[ωB97M-V//PBE0-D3(BJ)] the gas-phase reaction Ge(OMe)2 → GeH(OMe) + HCHO (remark: not checked against measurements; the saddle lies below the separated products): single-step enthalpy barrier at 298 K = 168.7 kJ/mol, Gibbs free energy of activation at 298 K and 1 bar (one step) = 169 kJ/mol, Gibbs free energy of activation at 500 K and 1 bar (one step) = 168 kJ/mol, Gibbs free energy of activation at 700 K and 1 bar (one step) = 168 kJ/mol
[B2GP-PLYP-D3(BJ)//ωB97X-D3(BJ)] gaseous MoCl(OMe)⁻, sextet, anion of: chloro(methoxo)molybdenum: ΔE_elec (quartet − sextet) = 0.37 eV
[ωB97X-D3(BJ)] gaseous HfCl4(NH3)⁺, doublet, cation of: amminetetrachlorohafnium: net atomic charge of hafnium in the Hirshfeld scheme = 0.69 e, minimum Hirshfeld atomic charge q(Cl) = -0.09 e, most positive Hirshfeld charge on a single Cl atom = 0.08 e, q_Hirshfeld(NH3) = 0.39 e, unpaired spin population on hafnium from Hirshfeld analysis = 0.01, lowest Hirshfeld spin population on a single Cl atom = 0.00
[HSE06 ΔSCF on r2SCAN geometries] amorphous In-Ga-O with In:Ga = 3:1, Ga atom (neighbours O at 1.83, 1.87, 1.89, 1.89 and 2.21 Å; nearest metal In at 2.82 Å), quenched sample no. 4, free of defects (remark: not checked against measurements; a learned potential made the glass): gallium 2p core-level binding energy minus its mean value in the film without defects = 0.04 eV
[GGA-PBEsol] Σ3 (110)//(114) asymmetric [1-10] tilt boundary of a rock-salt MgO bicrystal (remark: not checked against measurements): specific grain boundary energy = 1.953 J/m^2
[transition-state theory on optB88-vdW//r2SCAN+rVV10] clean TiN (100) facet, reaction APTES → C9H22NO3Si* + H* (by N-H scission, with the H going to the surface's N; APTES = (3-aminopropyl)triethoxysilane), 1.16 nm² surface unit cell, gas-phase pressure of 10 Pa (remark: r2SCAN+rVV10 missed its lab check on sticking probabilities; crowded by its periodic images; with estimated vibrations): log10 of the rate constant from the adsorbed state in s⁻¹ at 250 °C = 1.5
[transition-state theory with Eckart tunneling on r2SCAN-D4//ωB97X-D3(BJ)] gas-phase abstraction Pt(CH3)3Cp + H → Pt(CH2)(CH3)2Cp + H2 (remark: not checked against measurements): log10 of the bimolecular rate constant in cm³/(molecule·s) at 100 °C (high-pressure limit) = -11.5, log10 of the bimolecular rate constant in cm³/(molecule·s) at 200 °C (high-pressure limit) = -11.4, log10 of the bimolecular rate constant in cm³/(molecule·s) at 300 °C (high-pressure limit) = -11.4, log10 of the bimolecular rate constant in cm³/(molecule·s) at 400 °C (high-pressure limit) = -11.3
[harmonic transition-state theory on optB88-vdW//rev-vdW-DF2] dissociation of adsorbed SiHBr2 into SiBr2* and H* on Si-terminated t-MoSi2(112) (tetragonal) (remark: the same calculation in rev-vdW-DF2 missed its lab check on barriers): log10(k_f/s⁻¹) at 200 °C = 6.1, log10(k_f/s⁻¹) at 300 °C = 7.2, log10(k_f/s⁻¹) at 400 °C = 7.9, log₁₀(k_−1/s⁻¹), reverse step, per site with θ = 1 for each reacting adsorbate, T = 300 °C = 5.2
[scalar-relativistic r2SCAN] an isolated pair of neutral Kr and Re atoms, lowest electronic state found: excitation energy from the lowest to the next electron configuration found at 1.5 Å = 0.54 eV, excitation energy from the lowest to the next electron configuration found at 1.6 Å = 0.58 eV, excitation energy from the lowest to the next electron configuration found at 1.8 Å = 0.22 eV, excitation energy from the lowest to the next electron configuration found at 2 Å = 0.24 eV, excitation energy from the lowest to the next electron configuration found at 2.2 Å = 0.74 eV, excitation energy from the lowest to the next electron configuration found at 2.4 Å = 0.78 eV
[r²SCAN] N occupying the oxygen site in amorphous 1:3:2 In-Ga-Zn oxide, O site, first coordination shell in the undefected structure: 3 Ga at 1.87, 1.87, 1.88 Å (remark: a learned potential made the glass; not checked against measurements, and a related check on crystals missed; a single hole may be bound too weakly; one site in one model): U_eff = 0.98 eV
[LAK on r2SCAN geometries] amorphous In-Ga-O with In:Ga = 2:1, O atom (neighbours Ga at 1.81 Å (which has 3 O), Ga at 2.08 Å (5 O), In at 2.28 Å (6 O), In at 2.62 Å (6 O); 2.88 Å from the defect) at an O vacancy (charge +1; the missing O was bonded to 2 In and 1 Ga; nearest metals Ga at 1.8 Å, In at 2.2 Å, In at 2.6 Å, In at 3.2 Å and In at 3.4 Å) (remark: a learned potential made the glass; it may ionize in a larger cell; this form is never the stable one in HSE06): s-orbital spin population in the atom's PAW sphere = 0.005 electrons, p component of the local spin magnetization in the PAW sphere = 0.057 electrons
[transition-state theory on r2SCAN+rVV10] Cu2O(100) with 5.6 bridging OH per nm² (a model of copper's native oxide), carrying the product of Ru(EtCp)2 → C14H17Ru* + H* (by C-H scission, and then H2O leaves to the gas, taking the surface's OH with it), H2 adsorbed, surface cell area 1.43 nm² (remark: not checked against measurements; the precursor's own reaction is doubtful; the reference surface relaxed to a lower form): base-10 logarithm of the rate constant for desorption of the intact molecule in s⁻¹ at 350 °C = 13.1, base-10 logarithm of the rate constant for desorption of the intact molecule in s⁻¹ at 450 °C = 13.1
[r2SCAN+rVV10] polar orthorhombic (Pca21) HfO2 with Sc on 12.5% of the cation sites and Nb on 12.5% of the cation sites, fully relaxed, single Hf24Sc4Nb4O64 SQS: cell volume normalized per cation site = 32.74 Å3, mean polar displacement of the anions from their fluorite sites = 0.286 Å
[ωB97M-V//r2SCAN+rVV10] amorphous SiO2 with 4.1×10¹⁴ OH/cm², (2,4-dimethylpentadienyl)(ethylcyclopentadienyl)ruthenium adsorbed on a full inhibitor layer of acetic acid (bound by AcOH + OH* → C2H3O2* + H2O; 3.4 per nm²), surface cell area 1.45 nm² (remark: not checked against measurements; crowded by its periodic images; one patch of a glass that a learned potential made; the slab has a lower form): molecular adsorption energy, E(surface + molecule) − E(surface) − E(molecule) = -0.87 eV
[PBE0-D3(BJ) on r2SCAN+rVV10 geometries] sp²-bonded amorphous phase of BN, reaction B-N + H2 → B-H + H-N of one molecule with one B-N bond, mean from a sample of 3 typical bonds (remark: barely checked against measurements; the glass is a bond-switching model; probably about 0.2 eV too low, to judge by coupled cluster on molecules; at some sites the attacked bond doesn't fully break): E(TS) − E(free molecule) − E(empty glass) = 1.82 eV, activation energy relative to the molecule's lowest-energy state next to the bond = 1.52 eV
[LAK on r2SCAN geometries] amorphous InGaZnO4 with a low mass density of 5.24 g cm⁻³, O atom (bonded to 1 In, 1 Ga and 1 Zn; 2.77 Å from the defect) at an O vacancy holding two H (charge +2; as one H on metal and a hydroxyl; the missing O was bonded to 2 Ga and 2 Zn; nearest metals Ga at 1.8 Å, Ga at 1.9 Å, Zn at 2.6 Å, Zn at 3.4 Å and Zn at 3.6 Å) (remark: such values missed their lab check; a learned potential made the glass; includes a lasting rearrangement of the glass): ¹⁷O C_Q = 5.01 MHz